DFT results

Q: What does MACE-MPA-0 (machine-learned potential) give for HfCdF6 (R-3)?
A: The bulk modulus B0 is 14 GPa.

Task: estimate the rVV10 result for C16H8N2 (P-1).
Answer: lowest zone-centre optic mode frequency (negative when imaginary) 50.35 cm⁻¹

Task: estimate the CHGNet 0.3.0 (machine-learned potential) result for Ru2CuAg3 (Amm2) (under biaxial strain of +1.5% in the (001) plane).
Answer: total energy per atom referenced to zero strain 3.977 meV/atom and mean biaxial stress (tension positive) 2.490 GPa

Q: What does HSE06 give for NaAgI6 (P-1)?
A: The calculated energy gap is 0.88 eV.

Q: What does r2SCAN give for ScAuO2 (R-3m)?
A: The me* is 0.63 m_0.

Q: What does r2SCAN give for Ta3B4 (Immm) (+3% shear strain between [100] and [001])?
A: The average distance from each atom to its closest neighbor is 2.054 Å, the minimum first-shell distance around B is 1.799 Å and the longest B bond length in the first coordination shell is 1.876 Å.

Q: What does PET-OMAD-S (machine-learned potential) give for Al3In4As6Sb (R3m)?
A: The E_form is -0.24 eV/atom.

Task: estimate the r2SCAN result for Rh3Co2 (R-3m).
Answer: calculated density 11.03 g/cc, average distance from each atom to its closest neighbor 2.552 Å, a-axis lattice constant 2.644 Å, c-axis length 31.82 Å and mean distance between the cobalt site and the 12 closest atoms 2.586 Å